Calculated properties

1. polar Pca2₁ Hf₀.₅Zr₀.₅O₂ containing Ba on 9.38% of cation sites together with compensating O-site vacancies on 4.69% of O sites, cell and ions relaxed to zero stress, single Zr₁₅Hf₁₄Ba₃O₆₁ SQS cell, single-domain state, 1 along the long axis, 3 along P measured from the fluorite phase: DFT-LDA (remark: not checked against measurements; a more distorted form of the stress-free polar phase is lower) piezoelectric tensor element e33 -2.55 C/m², piezoelectric tensor element e31 0.54 C/m², piezoelectric tensor element e32 -3.13 C/m², piezoelectric tensor element e15 0.04 C/m², piezoelectric tensor element e24 0.49 C/m²
2. polar orthorhombic (Pca21) HfO2 with Si on 3.12% of the cation sites and uncompensated vacancies on 3.12% of the O sites, stress-free, one quasi-random Hf31SiO62 cell, single domain, axis 1 the long one and 3 along the polarization as counted from fluorite: GGA-PBEsol (remark: not checked against measurements) piezoelectric tensor element e33 -1.55 C/m², piezoelectric tensor element e31 -1.36 C/m², piezoelectric tensor element e32 -1.22 C/m², piezoelectric tensor element e15 -0.19 C/m², piezoelectric tensor element e24 0.77 C/m²
3. Hf₀.₅Zr₀.₅O₂ in the polar orthorhombic phase (space group Pca2_1, No. 29) with uncompensated V_O on 6.25% of O sites, cell and ions relaxed to zero stress, single Hf₁₆Zr₁₆O₆₀ SQS cell, single-domain state, 1 along the long axis, 3 along P measured from the fluorite phase: GGA-PBEsol (remark: not checked against measurements) piezoelectric tensor element e33 -2.11 C/m², piezoelectric tensor element e31 -1.20 C/m², piezoelectric tensor element e32 -1.46 C/m², piezoelectric tensor element e15 -0.19 C/m², piezoelectric tensor element e24 0.71 C/m²
4. Mg-Ti co-doped wurtzite AlN with 16.7% Mg and 16.7% Ti on the cation sites, film orientation (0001), +1% biaxial strain, single quasi-random Al₃₂Mg₈Ti₈N₄₈ supercell, mono-domain: DFT-LDA (remark: not checked against measurements) piezoelectric tensor element e33 2.50 C/m², piezoelectric tensor element e31 -0.63 C/m², piezoelectric tensor element e15 -0.21 C/m², effective thin-film piezoelectric coefficient e31,f -2.16 C/m²